Calculated properties

Formula  Symmetry  Case  Method  Remark  Result
Cs4Au2AsSb  Amm2  Si substituting for Sb, 1 in 4  r2SCAN+rVV10  -  theoretical max. energy gap near E_F 0.508 eV; theoretical occupied-unoccupied gap 0.508 eV
Au6 Cu1  I4/mmm, no. 139  -  HSE06 hybrid DFT  doubtful: the cells may differ in a second way, such as a distortion that only some of them made, so their differences needn't come from the stated change  DOS within ~0.4 eV of E_F 0.246 states/eV per atom
tau-MnAl  P4/mmm  Fe substituting for Al, 1 in 16  r2SCAN meta-GGA  -  DOS within ~0.4 eV of E_F 0.542 states/eV per atom; degree of spin polarisation around E_F -39.98 %; largest atomic spin magnetic moment 2.939 μ_B
Mg1 Pt2 Si2  C2/m, no. 12  (0 1 0) slab, d_slab = 13.7 Å  DFT-LDA  -  vacuum work function 4.75 eV
D024 TiPt3  P63/mmc, no. 194  cobalt replacing platinum (site 2 of 2), substituted fraction x = 1/24  r2SCAN meta-GGA  -  DOS within ~0.4 eV of E_F 0.488 states/eV per atom; degree of spin polarisation around E_F -15.01 %; total spin magnetic moment of the cell 1.326 μ_B; largest atomic spin magnetic moment 1.858 μ_B
As1 Hg1 Sb1 Sn3  P21/m, no. 11  (0 1 0) slab, d_slab = 8.2 Å  HSE06 hybrid DFT  -  DOS within ~0.2 eV of E_F 0.261 states/eV per atom
Al1 Nb2 O8 V1  Cm, no. 8  -  WC  -  magnetic moment per atom 0.17 μB/atom
Sb1 Te1 Y2  P4/mmm, no. 123  bismuth replacing antimony, substituted fraction x = 1/8  rVV10  doubtful  DOS within ~0.4 eV of E_F 0.386 states/eV per atom
Hf1 Pd1 Si1  P21/m, no. 11  neutral hafnium vacancy defect (next to 5 Hf, 5 Pd and 5 Si), 36-atom cell, chemical potentials of the pure elements  HSE06 hybrid DFT  doubtful: it includes the strain energy of another functional's geometry  E_form 3.90 eV
In2 N3 Sc1  P-3m1, no. 164  -  MACE-MPA-0 (machine-learned potential)  -  volume 12.5 Å³ per atom
Au1 K1 Te2  P4/mbm, no. 127  (1 0 0) slab, d_slab = 8.0 Å  DFT (PBEsol)  -  conduction band minimum below the vacuum level 4.25 eV
Ta1 Zn3  P63/mmc, no. 194  (0001) slab, d_slab = 11.1 Å  r2SCAN meta-GGA  -  surface energy per unit area 1.93 J/m^2
Sr2SiO4  Fddd  -  AM05  -  volume 15.1 Å³ per atom
Co1 Fe7  Fmmm, no. 69  (1 1 0) slab, d_slab = 7.9 Å  DFT (PBEsol)  doubtful  DOS within ~0.2 eV of E_F 1.424 states/eV per atom; degree of spin polarisation around E_F 4.23 %; largest atomic spin magnetic moment 2.039 μ_B
Mg1 Ti1 Zr2  P4/mmm, no. 123  (1 1 0) slab, d_slab = 6.4 Å  EAM (force field)  -  surface energy per unit area 1.41 J/m^2
χ-WCo3  -  germanium replacing tungsten, substituted fraction x = 1/6  r2SCAN meta-GGA  doubtful: it includes the strain energy of another functional's geometry  energy of substitution 0.21 eV